* Co5Pt (space group P4/mmm): r²SCAN unscreened plasma energy of free electrons 6.83 eV, least unscreened plasma energy over polarisations 6.05 eV, plasmonic quality −ε1/ε2 at 633 nm 0.41, sunlight absorbed by an opaque piece 29 %, daylight through a 10 nm film 19 %, width of hyperbolic range 0.00 eV